Simulation summary

compound, space group, system, method, mean electron effective mass [m_e]
tetragonal thallium indium ditelluride, I4/mcm, +1.5% shear strain between [100] and [001], DFT (PBE), 0.17